First-principles data

Crystal	Space group	Theory	Conduction-band effective mass [m_e]
scandium zirconium tantalum oxide (ScZrTaO₆)	P4₂nm	SCAN	1.48